Calculated properties

We ran r²SCAN+rVV10 on polar o-ZrO2 with 3.12% of the cations replaced by Ca and 1.56% of the O sites left vacant as compensation (film orientation (001), biaxial strain +1%, one Zr31CaO63 SQS, switching path: uniform, via tetragonal) and found that its average anion displacement during polarization switching, measured against the cations is 0.513 Å and its effective charge of an anion over its travel is -1.93 e.
When wurtzite Al0.75Sc0.25N with La on 16.7% of the cation sites ((0001) film at -2% biaxial strain, one quasi-random Al28Sc12La8N48 cell, uniform polarization reversal through the layered hexagonal structure) is calculated with r²SCAN+rVV10, the average anion displacement during polarization switching, measured against the cations is 1.231 Å and the effective charge of an anion over its travel is -2.91 e.
We ran r²SCAN+rVV10 on polar orthorhombic (Pca21) Hf0.5Zr0.5O2 with Mg on 3.12% of the cation sites and compensating vacancies on 1.56% of the O sites ((111) film at -3% biaxial strain, one quasi-random Zr16Hf15MgO63 cell, uniform polarization reversal with the polar and spacer layers swapping roles) and found that its average anion displacement during polarization switching, measured against the cations is 0.573 Å and its effective charge of an anion over its travel is -1.97 e.
When orthorhombic Pca2_1 HfO2 with Al and Ti on 6.25% and 3.12% of the cation sites and compensating V_O on 1.56% of the O sites (zero stress, single Hf29Al2TiO63 SQS, homogeneous polarization switching via the tetragonal phase) is calculated with r²SCAN+rVV10 (remark: the tetragonal structure is distorted), the average anion displacement during polarization switching, measured against the cations is 0.482 Å and the effective charge of an anion over its travel is -1.96 e.